With r²SCAN-D4//ωB97X-D3(BJ), we obtain for the gas-phase dissociative ionization e⁻ + CH3CCl3 → CCl3 + CH3⁺ + 2 e⁻ (parent molecule: 1,1,1-trichloroethane) an Eth (thermochemical, 0 K) of 13.40 eV.
With ωB97X-D3(BJ), we obtain for gaseous HfF(NMe2)3⁺ (doublet, cation of: tris(dimethylamido)fluorohafnium) an interatomic distance d(Hf-F) of 1.917 Å, a minimum center–ligand bond length r(Hf–N) of 1.996 Å, a longest Hf(center)–N(ligand) distance of 2.211 Å, a smallest F–Hf–N bond angle of 103 °, a θ_max(F–Hf–N) of 116 ° and a min ∠N-Hf-N of 100 °.
With HSE06 on r²SCAN+rVV10 geometries, we obtain for tetragonal PbTiO3 with a 180° domain wall parallel to (110) (in-plane strain η1 = η2 = +1% (Voigt), polar axis along 3) (remark: not checked against measurements; may not be converged with the cell's length) a domain-wall migration barrier per unit area of 64.6 mJ/m².
With PBEsol + Boltzmann transport with a constant mean free path, we obtain for ZrOs2 (P63/mmc) (r2SCAN structure) (remark: the same calculation in r2SCAN missed its lab check) an ordinary RH at 295 K (H ∥ a, low-field limit, negative if electron-like) of 0.222 ×10⁻¹⁰ m³/C, a low-field ordinary RH (295 K, H ∥ c) of -3.44 ×10⁻¹⁰ m³/C and an orientationally averaged weak-field ordinary Hall coefficient at 295 K of -0.999 ×10⁻¹⁰ m³/C.
Calculations on a Hf atom (in C9H17HfN2O3; bonded to 2 N and 5 C, and to O of the surface) of the adsorbed product of the step O-Hf(C5H5)(NMe2)2* + O3 → O-Hf(C5H5)(NMe2)(NMeCH2-OOOH)* (earlier: HfCp(NMe2)3 binds at O-H and loses NMe2 as HNMe2) on α-cristobalite SiO2(101) with 4.9 Q³ silanols/nm² (adsorption density 0.61 nm⁻²) with HSE06 ΔSCF on r²SCAN+rVV10 geometries (remark: its lab check passed, but had no case like this; its calibration, in a metal, may not carry over; the product may have lower forms; less sure for a transition metal in a compound) yield a Hf 4f7/2 core-electron binding energy (CEBE) from the adsorbate-free substrate's vacuum level on a scale anchored to one measured line of 21.59 eV.
Calculations on the gas-phase ligand-exchange reaction AlF3 + SiCl4 → AlClF2 + SiCl3F with transition-state theory with Eckart tunneling on ωB97M-V//ωB97X-D3(BJ) (remark: not checked against measurements) yield a log10 of the per-collision reaction probability at 100 °C in the high-pressure limit of -5.6, a log10 of the per-collision reaction probability at 200 °C in the high-pressure limit of -5.4, a log10 of the per-collision reaction probability at 300 °C in the high-pressure limit of -5.3 and a log10 of the per-collision reaction probability at 400 °C in the high-pressure limit of -5.2.
Calculations on the HF-promoted aqueous hydrolysis of Si(OH)3-F at the Si-F bond (3 additional explicit water molecules, 1 M etchant, associative mechanism) with LC-ωPBE-D3(BJ)/SMD//B3LYP-D4 (remark: this method missed its lab check) yield a ΔG(separated reactants → reactant complex) at 25 °C of 21.3 kJ mol⁻¹, a Gibbs energy change at 25 °C on going from the separated reactants to transition state 1 (Si-O formation accompanied by 3 H transfers) of 56.9 kJ mol⁻¹, a Gibbs energy of the addition intermediate at 25 °C measured from the isolated reactants of 50.9 kJ mol⁻¹, a ΔG‡ of the second TS (Si–F scission with H transfer, 25 °C) measured from the separated reactants of 76.3 kJ mol⁻¹ and a Gibbs free energy of the product complex relative to the separated reactants at 25 °C of 37.4 kJ mol⁻¹.
Calculations on the loss of one I atom from adsorbed AlHI to the Cu(111) surface, leaving AlH* and I* with harmonic transition-state theory on r²SCAN+rVV10//rev-vdW-DF2 (remark: the same calculation in rev-vdW-DF2 missed its lab check on barriers) yield a base-10 logarithm of the per-site reverse rate constant in s⁻¹ at 300 °C and unit coverages of 11.4.
Calculations on an S atom (bonded to H and C, and to 2 Rh of the surface) of intact adsorbed BuSH on bare Rh(111) (coverage 1.01 per nm²) with PBEsol ΔSCF on r²SCAN+rVV10 geometries (remark: its lab check passed, but had no case like this; at best metastable, as a reacted form is lower) yield a BE(S 2p3/2) relative to the Fermi edge with single-line experimental calibration of 163.96 eV.
Calculations on B_i at the Σ5 (310)[001] STGB in NiAl (CsCl type) (solute coverage 1.29 atoms/nm²) with DFT-r2SCAN (remark: not checked against measurements) yield a segregation energy relative to the equivalent site in bulk NiAl (negative if bound), most stable site of -3.61 eV.
Calculations on MoO2Cl2 adsorbed on a full inhibitor layer of 3-hexyne (bound by hexyne + H* → C6H11*; 2.7 per nm²), less one molecule per cell, on OH-terminated amorphous TiO2 (4.1 OH nm⁻²) (cell footprint 1.46 nm²) with transition-state theory on HSE06-D3(BJ)//r²SCAN+rVV10 (remark: not checked against measurements; one patch of a glass that a learned potential made; with estimated vibrations) yield a kB T² d ln k_des/dT for molecular desorption at 400 °C of 1.02 eV, a common logarithm of k_des in s⁻¹ for the molecularly adsorbed species leaving intact at 250 °C of 7.7, a common logarithm of k_des in s⁻¹ for the molecularly adsorbed species leaving intact at 400 °C of 9.9 and a common logarithm of k_des in s⁻¹ for the molecularly adsorbed species leaving intact at 550 °C of 11.3.
Calculations on an O atom (bonded to 1 In and 3 Zn; 2.68 Å from the defect) at an O vacancy holding one H (charge +1; as H on metal; the missing O was bonded to 1 Ga and 3 Zn; nearest metals Ga at 1.7 Å, Zn at 2.1 Å, Zn at 2.1 Å, Zn at 2.3 Å and Ga at 3.0 Å) in a-InGaZnO (In:Ga:Zn = 1:3:2) with DFT-r2SCAN (remark: not checked against measurements; a learned potential made the glass; without the cell's charged background, about 0.2 eV higher per unit of positive charge; with the core hole its sign may differ) yield an initial-state oxygen 1s core-electron binding energy minus its mean value in the film without defects of -0.27 eV and an initial-state contribution to the O 1s binding energy shift, referenced to the same atom with no defect present of 0.45 eV.
With PBE0-D3(BJ), we obtain for the gas-phase reaction CoCp(vtms)(CO) → CoCp(vtms) + CO (vtms: vinyltrimethylsilane) a Co-C bond length to the leaving ligand in the reactant of 1.719 Å, a total bond order to the leaving ligand (Wiberg-Mayer analysis) of 0.97, a relaxed force constant (1/compliance constant) of the scissile bond of 334 N/m, a QTAIM charge of the leaving ligand in the reactant of -0.20 e and an electronic dissociation energy to unrelaxed fragments of 151 kJ mol⁻¹.
Calculations on the reaction AlH3(N(CH3)3)* → AlH3* + N(CH3)3* on Ru(0001) with harmonic transition-state theory on r²SCAN+rVV10//rev-vdW-DF2 (remark: the same calculation in rev-vdW-DF2 missed its lab check on barriers; it probably has a faster way to split) yield a log10(kf/s⁻¹) at 200 °C of -2.2, a log10(kf/s⁻¹) at 300 °C of 0.7, a log10(kf/s⁻¹) at 400 °C of 2.7, a base-10 logarithm of the per-site reverse rate constant in s⁻¹ at 300 °C and unit coverages of 5.5 and a base-10 logarithm of the reactive sticking coefficient at 300 °C of 0.0.
With r²SCAN on PBEsol geometries, we obtain for Ta36Al24N40 in amorphous form (melt-quench model) (remark: a learned potential made the glass) a rough relative contribution of tantalum to the PDOS at the Fermi level of 84 %, a rough relative contribution of aluminum to the PDOS at the Fermi level of 4 % and a rough relative contribution of nitrogen to the PDOS at the Fermi level of 11 %.
Calculations on the reaction O-H* + MoOCl4 → O-MoOCl3* + HCl at a full inhibitor layer of acetic acid (bound by AcOH + OH* → C2H3O2* + H2O; 5.4 per nm²) on OH-terminated amorphous Al2O3 (7.2 OH nm⁻²) (supercell area 1.11 nm², p_gas = 10 Pa) with transition-state theory on rev-vdW-DF2//r²SCAN+rVV10 (remark: not checked against measurements; one patch of a glass that a learned potential made; the reference layer relaxed to a lower form; the slab has a lower form; with estimated vibrations) yield a kB T² d ln k/dT for the reaction from the adsorbed state at 400 °C of 2.89 eV, a base-10 logarithm of the unimolecular rate constant from the adsorbed state in s⁻¹ at 400 °C of -8.4, a log10 of the rate constant of the reverse reaction in s⁻¹ at 400 °C of 2.2, an Arrhenius activation energy for product desorption into the gas phase at 400 °C of 0.21 eV, a lg(k_des/s⁻¹) for gaseous product desorption, T = 400 °C of 12.7 and a log10 of the reaction probability per surface collision at 400 °C of -21.1.